First-principles data

## Mg$_9$In$_4$ (space group I4/m, tetragonal), neutral Mg antisite on the In site, 39-atom supercell
DFT-r2SCAN results
average nearest-neighbor outward relaxation at the defect site: -0.005 angstrom
maximum displacement of a host atom from its unrelaxed position: 0.082 angstrom